Computed values

With GGA-PBEsol, we obtain for a (001)-oriented film of silica (SiO2) (thickness ≈ 9 Å, Se substituted for the outermost O) an average nearest-neighbor distance of 1.681 angstrom, a separation of the outermost nuclei along the surface normal of 9.642 angstrom and a nearest-neighbour distance from a substitution site to the rest of the slab of 2.077 angstrom.